DFT results

formula, symmetry, system, functional, result
TaOI2Cl, C2/m, (40-1) surface, r2SCAN+rVV10, γ_surf 0.14 J/m2
VPO5, "C2/m, #12", -, DFT (r2SCAN), calculated bandgap 1.64 eV
YCoMnO5, "P-1, #2", -, r2SCAN+U, crystallographic density Dx 5.05 g/cm3
MgPdC, "C2/m, #12", -, DFT (r2SCAN), E_f -0.41 eV atom⁻¹
RuO3, Pm-3m, -, r2SCAN+rVV10, E_f -0.75 eV atom⁻¹
Sc2NiPt2Si2, "Pbam, #55", -, the RPA on formation and cohesion (on r2SCAN's orbitals), RPA formation energy -1.11 eV atom⁻¹; RPA cohesive energy 5.71 eV atom⁻¹
NaIrO2, "R-3m, #166", -, r2SCANh, calculated bandgap 2.90 eV
Mn2FeCo, P4/mmm, -, DFT (r2SCAN), atomic volume 12.1 A^3/atom
CoBe2Si, "Fm-3m, #225", -, DFT (r2SCAN), crystallographic density Dx 4.81 g/cm3; decomposition energy (negative if stable) 271 meV per atom; cohesive energy 4.24 eV atom⁻¹; density of states at the Fermi level 0.32 per eV per atom
K4MgP2, "R-3m, #166", (10-11) surface plane, DFT (r2SCAN), γ_surf 0.20 J/m2
LiCuTe, "P6_3mc, #186", -, r2SCAN+rVV10, E_f -0.59 eV atom⁻¹
NiAs-type CrSe, -, -, r2SCAN+rVV10, "noncollinear stabilization energy relative to the most stable collinear configuration 31.1 meV per magnetic atom; noncollinear stabilization energy with the crystal structure held fixed 25.0 meV per magnetic atom; energy lowering from the most stable planar or collinear to a non-coplanar spin structure 4.7 meV per magnetic atom; energy gain ΔE of the lowest spin order identified, collinear or noncollinear, vs. the candidate's own order 31.1 meV per magnetic atom; angle between moments on the nearest non-collinearly aligned neighbours 108 °; net magnetisation per magnetic atom with non-collinear spins allowed 2.24 Bohr magnetons"
MnTiO4, Pmn21, -, r2SCAN+U, atomic volume 9.9 A^3/atom
Co3Se4, "C2/m, #12", (30-1) surface plane, DFT (r2SCAN), γ_surf 0.54 J/m2
Y3SbO6, "I2_13, #199", -, DFT (r2SCAN), E_f -3.18 eV atom⁻¹
BiAlSe2F4, "Cmme, #67", -, r2SCAN+rVV10, atomic volume 16.6 A^3/atom